Calculated properties

SrNi5In (R-3m)
functional: r²SCAN
states at the Fermi level per eV per atom of its element (Sr 4d): 0.18
states at the Fermi level per eV per atom of its element (Ni 3d): 0.62
states at the Fermi level per eV per atom of its element (In 5s): 0.056
states at the Fermi level per eV per atom of its element (In 5p): 0.26

Ag14ZnSn (Amm2)
functional: r²SCAN
states at the Fermi level per eV per atom of its element (Ag 4d): 0.042
states at the Fermi level per eV per atom of its element (Zn 3d): 0.007
states at the Fermi level per eV per atom of its element (Sn 5s): 0.11
states at the Fermi level per eV per atom of its element (Sn 5p): 0.52

Sc8Ga2Bi (C2/m)
functional: r²SCAN
states at the Fermi level per eV per atom of its element (Sc 3d): 0.86
states at the Fermi level per eV per atom of its element (Ga 4s): 0.015
states at the Fermi level per eV per atom of its element (Ga 4p): 0.24
states at the Fermi level per eV per atom of its element (Bi 6s): 0.019
states at the Fermi level per eV per atom of its element (Bi 6p): 0.13

FeCr2IrO8 (Cmmm)
functional: r2SCAN+U
states at the Fermi level per eV per atom of its element (Fe 3d): 0.16
states at the Fermi level per eV per atom of its element (Cr 3d): 0.50
states at the Fermi level per eV per atom of its element (Ir 5d): 1.32
states at the Fermi level per eV per atom of its element (O 2p): 0.32

Ce6Ni6P17 (I-43m)
functional: r²SCAN
states at the Fermi level per eV per atom of its element (Ce 5d): 0.20
states at the Fermi level per eV per atom of its element (Ce 4f): 1.36
states at the Fermi level per eV per atom of its element (Ni 3d): 0.19
states at the Fermi level per eV per atom of its element (P 3p): 0.063

CsNb6S8 (P-3)
functional: r²SCAN
states at the Fermi level per eV per atom of its element (Nb 4d): 0.27
states at the Fermi level per eV per atom of its element (S 3p): 0.042

HfZr5Rh6 (C2/m)
functional: r²SCAN
states at the Fermi level per eV per atom of its element (Hf 5d): 0.36
states at the Fermi level per eV per atom of its element (Zr 4d): 0.46
states at the Fermi level per eV per atom of its element (Rh 4d): 0.20

Na3Mn4F12 (Im-3)
functional: r2SCAN+U
states at the Fermi level per eV per atom of its element (Mn 3d): 0.53
states at the Fermi level per eV per atom of its element (F 2p): 0.10